Formula, System, Method, As–Ga bond length [Å], Bond distance R(As–As) [Å]
"GaAs(100)-(2×2), ending in As dimers with one H each", surface As atom (bonded to 2 Ga and As; level with the surface's top heavy atom; one of 4 alike), r2SCAN+rVV10, 2.46, 2.49